periclase (magnesia), +2.4% biaxial (001) strain at constant perpendicular cell length by LDA => electron effective mass 0.33 m_e
BiAsSe$_{2}$Te, nanosheet by PBEsol (remark: doubtful) => ionisation energy 5.69 eV
cristobalite-type BPO4 [I-4], +2.25% biaxial strain in the (001) plane, other dimensions held by PBEsol => E$_{strain}$ 3.163 meV atom⁻¹, direction-averaged in-plane stress σ$_{ip}$ (positive for tension) 2.259 GPa
AlAg [R$\bar{3}$m] by WC => out-of-plane (c-axis) ρλ product 11.89 10⁻¹⁶ Ω m²